Formula & Symmetry & Case & Method & Remark & Result \\
\hline
Mn_Si at the Σ3 (112)[1$\bar{1}$0] STGB in fluorite-type CoSi$_2$ & - & solute coverage 2.89 atoms/nm² & DFT-PBEsol & - & magnetic moment of the Mn solute 2.57 μB \\
gas-phase ligand exchange Sn(CH3)4 + Si(CH3)3(N(CH3)2) → Sn(N(CH3)2)(CH3)3 + Si(CH3)4 & - & - & PW6B95-D3(BJ)//ωB97X-D3(BJ) & not checked against measurements & activation enthalpy at 298 K (from separated reactants, singlet path) 196.8 kJ/mol \\
amorphous Al$_2$O$_3$ with 7.2 OH/nm² & - & reaction O-H* + TiCl4 → O-TiCl3* + HCl (first ligand exchange), 1.11 nm² slab cell & transition-state theory on ωB97M-V//r2SCAN+rVV10 & r2SCAN+rVV10 missed its lab check on barriers; a lower path may exist; one patch of a glass that a learned potential made; other bonds change too & log10 of the rate constant of crossing the barrier in s⁻¹ (from the adsorbed state, 100 °C) 3.3; log10 of the rate constant of crossing the barrier in s⁻¹ (from the adsorbed state, 200 °C) 5.4; log10 of the rate constant of crossing the barrier in s⁻¹ (from the adsorbed state, 300 °C) 6.8; log10 of the rate constant of crossing the barrier in s⁻¹ (from the adsorbed state, 400 °C) 7.8 \\
interstitial H near the interface of Al2O3 on Ge(001) & - & 0.2 Å into the Ge from interface 1, the upper (001) face of Ge against Al2O3, bonded to 1 O at charge +1, bonded to 1 Ge at charge -1, Fermi level at the VBM of Ge, against H2 molecules & hybrid DFT (HSE06) & one site in one model; its depth differs with its charge; not checked against measurements & formation energy (charge +1) -0.93 eV \\
gallium arsenide (GaAs) & - & O-on-As substitution complexed with a Se-on-As substitution, Q = +1, S = 1/2, point group ~Cs & PBEsol on HSE06 geometries & this charge is never the stable one & net spin on all the As atoms 0.33 electrons; net spin on all the Ga atoms 0.54 electrons; net spin on all the O atoms 0.08 electrons; net spin on all the Se atoms 0.05 electrons \\
Al(CH$_3$)$_2$Cl + CH$_3$CH(CH$_3$)OH → Al(CH$_3$CH(CH$_3$)O)(CH$_3$)Cl + CH$_4$ (protonolysis, gas phase) & - & - & PBE0-D3(BJ)//ωB97X-D3(BJ) & the same calculation in ωB97M-V missed its lab check on activation energies & activation enthalpy at 298 K (from separated reactants, singlet path) -35.0 kJ/mol \\
amorphous oxide with a metal composition of In:Ga:Zn = 10:1:1 & - & O atom (bonded to 2 In and 2 Zn; 2.75 Å from the defect) at interstitial H (charge -1; as H on metal; nearest metals Zn at 1.8 Å, In at 1.9 Å, In at 2.9 Å, In at 3.3 Å and In at 3.4 Å) & LAK on r2SCAN geometries & such values missed their lab check; a learned potential made the glass; the structure isn't a minimum in HSE06; usually not the lowest form at this charge & quadrupole coupling C_Q of ¹⁷O 2.46 MHz \\
the reaction Ni(tmeda)Cl2(g) + 1/2 N2H4(g) → Ni(s) + tmeda(g) + 1/2 N2(g) + 2 HCl(g) & - & tmeda: tetramethylethylenediamine & ωB97M(2) with measured sublimation enthalpies & the same calculation in ωB97M-V missed its lab check & reaction enthalpy at 298 K 0.98 eV \\
monoclinic HfO2 & P21/c & Si on Hf's site next to Si on Hf's site, charge -2 & DFT (r2SCAN) & such values missed their lab check & initial-state O 1s binding-energy shift from the perfect crystal (one atom 1.5 Å from the defect's centre) -0.66 eV; initial-state O 1s binding-energy shift from the perfect crystal (one atom 1.9 Å from the defect's centre) 0.36 eV; initial-state O 1s binding-energy shift from the perfect crystal (one atom 2.0 Å from the defect's centre) -0.04 eV; initial-state O 1s binding-energy shift from the perfect crystal (one atom 2.3 Å from the defect's centre) -0.01 eV; initial-state O 1s binding-energy shift from the perfect crystal (one atom 3.0 Å from the defect's centre) 0.20 eV; initial-state O 1s binding-energy shift from the perfect crystal (one atom 3.1 Å from the defect's centre) -1.11 eV \\
gaseous TeO(OH)2 & - & name: dihydroxooxotellurium & G0W0@ωB97X-D3(BJ)//ωB97X-D3(BJ) & - & binding energy of occupied level 1 (counted from the highest, with levels of like energy grouped) 10.6 eV \\
gas-phase dissociative ionization e⁻ + Pt(vtms)(CO)2 → Pt(vtms)(CO) + CO⁺ + 2 e⁻ & - & vtms: vinyltrimethylsilane & PBE0-D3(BJ)//ωB97X-D3(BJ) & not checked against measurements & thermochemical threshold energy at 0 K 15.48 eV \\
CH4 adsorbed on Si-terminated MnP-type RhSi(011) (axes b < a < c) precovered with 8.8 CH3 per nm² & - & 1.58 nm² cell & optB88-vdW//rev-vdW-DF2 & the same calculation in rev-vdW-DF2 missed its lab check on clean surfaces; the layer rearranges into a lower form than its reference; the search may have missed a lower arrangement of the layer & adsorption energy (negative if bound) -0.18 eV; change in adsorption energy from the clean surface (positive if weaker) 0.01 eV \\